DFT results

We ran r2SCAN+U+rVV10 shifted to the HSE06 gap on Cs4Mn3InCl12 in Im-3m, No. 229 and found that its direct absorption at 589 nm is 0.00 per μm and its efficiency of an ideal solar cell 0.5 μm thick by direct absorption is 6.3 %.
When ScMnCu4Zn2 in P4/mmm, No. 123 is calculated with r2SCAN meta-GGA, the electrons per atom (filled shells, Zn 3d) is 10 and the band centre from the Fermi level (filled shells, Zn 3d) is -7.39 eV.
We ran r2SCAN+U on Cu2CrO4 in Fd-3m, No. 227 and found that its site moments (Cu) is 0.58 μB, its site moments (Cr) is -1.50 μB and its site moments (O) is 0.19 μB.
When ordered Sr0.5Ca0.5Pd in Amm2, No. 38 is calculated with r2SCAN meta-GGA, the interband ε2 (3 eV) is 7.6 and the interband ε2 (5 eV) is 4.2.
When ordered Cd0.25Zn0.75O in P3m1, No. 156 is calculated with r2SCAN meta-GGA, the bulk over shear modulus is 4.27, the longitudinal sound speed is 5.39 km/s, the transverse sound speed is 2.28 km/s, the mean sound speed is 2.57 km/s, the Debye temperature is 328 K and the minimum lattice thermal conductivity is 1.0 W/(m K).
When Ca3PtGa3Ge2 in P-62m is calculated with r2SCAN meta-GGA, the plasma frequency is 3.40 eV, the rms Fermi velocity is 5.99 ×10⁵ m/s, the resistivity times mean free path is 27.1 ×10⁻¹⁶ Ω m², the lowest plasma frequency is 2.96 eV, the highest plasma frequency is 3.60 eV and the resistivity times mean free path along best axis is 25.0 ×10⁻¹⁶ Ω m².
When ThCu2 in P6/mmm, No. 191 is calculated with r2SCAN meta-GGA, the resistivity times mean free path along worst axis is 18.2 ×10⁻¹⁶ Ω m².
We ran r2SCAN meta-GGA on Zr2Al in Cmcm, No. 63 and found that its states at the Fermi level per eV per atom of its element (Zr 4d) is 1.00 and its states at the Fermi level per eV per atom of its element (Al 3p) is 0.29.
When Rh4AuZnGa2 in P4/mmm, No. 123 is calculated with r2SCAN meta-GGA, the states at the Fermi level per eV per atom of its element (Rh 4d) is 1.27, the states at the Fermi level per eV per atom of its element (Au 5d) is 0.61, the states at the Fermi level per eV per atom of its element (Zn 3d) is 0.015, the states at the Fermi level per eV per atom of its element (Ga 4s) is 0.033 and the states at the Fermi level per eV per atom of its element (Ga 4p) is 0.14.
When Au5Sn6 in C2/m is calculated with r2SCAN meta-GGA, the reflectance (450 nm) is 74 %, the reflectance (550 nm) is 76 %, the reflectance (633 nm) is 76 % and the reflectance (650 nm) is 76 %.
When CeCmV2O8 in I-4m2, No. 119 is calculated with r2SCAN+U, the electrons per atom (filled shells, Cm 5f) is 7.1, the band centre from the valence band top (filled shells, Cm 5f) is -2.84 eV, the electrons per atom (filled shells, V 3d) is 2.9, the band centre from the valence band top (filled shells, V 3d) is -5.86 eV, the electrons per atom (filled shells, O 2p) is 4.8 and the band centre from the valence band top (filled shells, O 2p) is -4.86 eV.
When Ru3AlGe2 in Cmmm, No. 65 is calculated with r2SCAN meta-GGA, the mean Bader basin volume (Ru) is 17.1 Å³, the mean Bader basin volume (Al) is 5.0 Å³ and the mean Bader basin volume (Ge) is 12.0 Å³.